K2CdSnS4 [No. 5], neutral K self-interstitial (K_i), relative to the pure elements, supercell of 32 atoms by MACE-MPA-0+D3(BJ) (machine-learned potential) -> defect formation enthalpy ΔHf -0.69 eV
Cs3RbK2Sb2 [P3m1], (11-20) surface, 15.4 Å film by PBEsol -> EA 2.24 eV